First-principles data

According to GAM, MgIn4Ga4 [I4/mmm] (remark: doubtful: it includes the strain energy of another functional's geometry) has a ΔEf of -0.04 eV atom⁻¹.
At the HSE06 hybrid DFT level, Ca2AlBiO6 [P21/c] shows a ΔEf of -2.30 eV atom⁻¹.